First-principles data

compound, symmetry, system, functional, remark, "d_min(Br–Ru), q = +3 [Å]", magnitude of the Br displacement from its lattice site for defect charge +3 [Å], "d_min(Br–Ru), q = -1 [Å]", magnitude of the Br displacement from its lattice site for defect charge -1 [Å]
FeSi-type RuSi, P213, Br on Si's site, DFT-HSE06, this charge state isn't settled, 2.38, 0.03, 2.34, 0.16